Simulation summary

With ωB97X-D3(BJ), we obtain for gaseous HfCl3Br⁺ (doublet, cation of: bromotrichlorohafnium) a highest Hirshfeld spin population on one Cl atom of 0.33 and a Hirshfeld spin population on the Br atom of 0.67.